Within HSE06, Rb$_{8}$CmO$_{6}$ [#2] is found to have a computed band-gap energy of 1.69 eV. Within r2SCAN+rVV10, W2MoSe6 [P3m1] is found to have an electron eff. mass (ab plane) of 0.62 m0 and an electron effective mass along the c axis of 1.1 m0. Within r2SCAN shifted to the HSE06 gap+SOC, bismuth orthotantalate (BiTaO$_{4}$) [#15] is found to have a refractive index n (λ → ∞) of 2.23, an ε$_{inf}$ of 4.99, an index of refraction at 589 nm of 2.34, a static electronic birefringence of 0.356, a birefringence at a wavelength of 589 nm of 0.412 and a V$_{d}$ of 15. Au$_{3}$Ba$_{6}$N$_{2}$ [#139] was studied in r2SCAN, where its Drude plasma frequency equals 2.18 eV, its Fermi velocity v$_{F}$ (rms) equals 3.23 ×10⁵ m/s, its product of resistivity and mean free path equals 37.0 ×10⁻¹⁶ Ω m², its lowest free-carrier plasma energy equals 1.69 eV, its Drude plasma energy (maximum over directions) equals 2.39 eV and its resistivity × MFP along the best axis equals 31.3 ×10⁻¹⁶ Ω m². GaMgSn [#107] was studied in r2SCAN, where its computed band-gap energy equals 0.00 eV. CsNaTl2Cl4 [Imma] was studied in r2SCAN+rVV10, where its occupied Cl 3p band centre relative to the VBM equals -1.93 eV. GeNi$_{6}$Pt$_{2}$ [#12] was studied in r2SCAN, where its number of electrons in occupied 4p states per Ge atom equals 3.1 and its DOS-weighted average of E − E$_{F}$ over occupied Ge 4p states equals -5.13 eV. Within r2SCAN+U, yttrium orthochromite (YCrO$_{3}$) [#167] is found to have an effective hole mass parallel to the ab plane of 3.6 m0 and a hole effective mass along c of 3.5 m0. C$_{12}$H$_{22}$CoN$_{4}$O$_{6}$ [#2] was studied in r2SCAN+rVV10, where its B$_{0}$ equals 18 GPa. Within HSE06, GdIPo [#59] is found to have a computed smallest direct gap of 1.73 eV. C$_{17}$H$_{15}$NO [#2] was studied in r2SCAN+SOC, where its valence-band spin splitting Δ$_{v}$ equals 0.00 meV, its spin-splitting coefficient α$_{VB}$ equals 0.00 eV Å, its magnitude of the conduction-band spin splitting equals 0.00 meV and its conduction-band spin-splitting coefficient α equals 0.00 eV Å. Within r2SCAN, Si$_{6}$Ta$_{2}$Ti [#21] is found to have an interband part of Im ε(ω) at a photon energy of 3 eV of 20 and an interband part of Im ε(ω) at a photon energy of 5 eV of 21. AgGaSr [#194] was studied in r2SCAN, where its bare conduction-electron plasma energy E$_{p}$ equals 5.40 eV, its minimum unscreened plasma energy over polarizations equals 5.00 eV, its lowest plasmon energy ħω_pl equals 3.29 eV, its above-plasmon transparency window width equals 0.06 eV, its plasmonic quality factor −ε$_{1}$/ε$_{2}$ at 633 nm equals 1.4 and its percentage of solar radiation absorbed by an opaque slab equals 30 %. Within r2SCAN, Fe$_{3}$Ir$_{4}$W$_{2}$ [#12] is found to have a computed energy gap including spin-orbit interaction of 0.00 eV. Al$_{7}$Au$_{4}$Sc$_{3}$ [#12] was studied in r2SCAN, where its Drude plasma frequency equals 3.53 eV, its Fermi velocity v$_{F}$ (rms) equals 5.36 ×10⁵ m/s, its product of resistivity and mean free path equals 22.5 ×10⁻¹⁶ Ω m², its lowest free-carrier plasma energy equals 2.49 eV, its Drude plasma energy (maximum over directions) equals 4.47 eV and its resistivity × MFP along the best axis equals 14.2 ×10⁻¹⁶ Ω m². MgO$_{8}$Pb$_{2}$Te [#65] was studied in r2SCAN, where its hull distance equals 32 meV per atom, its atomisation energy per atom equals 4.04 eV/atom, its density ρ equals 7.61 g cm⁻³ and its ΔH$_{f}$ (incl. SOC) equals -1.296 eV/atom.